Simulation summary

zincblende CdS (F-43m, #216), +0.5% [001] uniaxial strain by rVV10 → computed band gap 0.77 eV [observed: unstrained CdS (zincblende, F-43m): band gap = 2.4 eV (300 K, direct)]
tetragonal V2ZnCu (P4mm, #99) by MS2 → computed band gap 0.00 eV
Fe3Al2Ge (P-3m1) by WC → computed band gap 0.00 eV
Ca2LaNbO6 (R3), at 8 GPa by RS-DDH → computed band gap 6.02 eV
gamma-Nb4N3 by AM05 → computed band gap 0.00 eV [observed: NbN0.75 (alloy): band gap = 0 eV (metallic, no gap)]
tetragonal CdHgC4N4Se4 (I-4, #82) by r²SCAN+D3(BJ)-ATM → computed band gap 2.59 eV
trigonal SrMgSbH (P3m1, #156) by DFT-HSE06 → computed band gap 2.05 eV
monoclinic BeZnS2 (Cm, #8) by DD-RSH-CAM → computed band gap 4.76 eV
ZnSiN2 (I-42d), at 5 GPa by evGW0@PBEsol → computed band gap 4.79 eV
3R-WS2, at 6 GPa by HSE06+D3(BJ) → computed band gap 1.18 eV [observed: WS2 (3R, R3m) at ambient pressure: optical gap = 2.07 eV]
tetragonal Ca2Sn2SiP (P4mm, #99) by HSE03 → computed band gap 0.00 eV
tetragonal Cu2InAlS4 (I-42m, #121) by OFR2 → computed band gap 0.64 eV
monoclinic Pb2CdSn3S6 (C2/m, #12) by DFT (LDA) → computed band gap 0.24 eV
cubic Ba2ZnSeO6 (Fm-3m, #225) by DFT-HSE06 → computed band gap 1.46 eV
monoclinic Cs2RbInF4 (P2/m, #10) by HSE12s → computed band gap 4.16 eV
wurtzite SiC, -0.5% [11-20] uniaxial strain by GFN1-xTB (tight binding) → computed band gap 2.65 eV [observed: unstrained SiC (2H, P63mc): band gap = 3.3 eV (298 K, indirect, approximate)]
orthorhombic BaSrGaGe (Amm2, #38) by HSE12s → computed band gap 0.00 eV
orthorhombic B4P2AsSb (Pmm2, #25), at 10 GPa by DFT-HSE06 → computed band gap 1.26 eV
tetragonal GaAl2As2Sb (I-4m2, #119) by DFT-HSE06 → computed band gap 1.71 eV
trigonal ZrWN (P31m, #157) by HSEsol → computed band gap 0.00 eV
monoclinic Mg2S3O (P21, #4) by DFT-r2SCAN → computed band gap 2.02 eV
ZrS (P4/nmm), -1.6% biaxial strain in the (110) plane by HSE12s → computed band gap 0.00 eV [observed: unstrained ZrS (NaCl type, Fm-3m): band gap = 0 eV (a metal, no gap)]
Sn2Pb2S2TeSe (Pm) by MGGAC → computed band gap 1.00 eV
orthorhombic Li3H2F (Immm, #71) by DFT-HSE06 → computed band gap 5.59 eV
tetragonal Pt2CoAl3 (P4/mmm, #123) by MS0 → computed band gap 0.00 eV
K2NiF4-type Ba2SnO4 by DFT-HSE06 → computed band gap 4.45 eV
trigonal Al2P (P-3m1, #164) by HISS → computed band gap 0.00 eV
MgZn4S3Se2 (R3m), +3.6% uniaxial strain along [1-100], other dimensions held by DFT-HSE06 → computed band gap 2.43 eV
gahnite (ZnAl2O4), -2.25% strain along the [110] axis, no transverse cell relaxation by DFT-HSE06 → computed band gap 6.07 eV
Y4BNS2 (P2/m) by HISS → computed band gap 0.00 eV
hexagonal AuZn3 (P63/mmc, #194) by DFT-PBEsol → computed band gap 0.00 eV [observed: AuZn3 (primitive cubic, Pm-3n): band gap = 0 eV (a metal, no gap)]
tetragonal RbMg4P2As (P4/mmm, #123), +2.4% [100] uniaxial strain by DFT-HSE06 → computed band gap 1.80 eV